Computed values

Crystal, Symmetry, Theory, Result
SnClF, No. 62, r2SCAN+rVV10, density 4.21 g/cm³; energy above competing phases 24 meV/atom; cohesive energy 3.72 eV/atom
Li₇Ba₂Au, No. 160, r²SCAN, density 2.98 g/cm³; energy above competing phases 31 meV/atom; cohesive energy 1.99 eV/atom; states at Fermi level 0.61 per eV per atom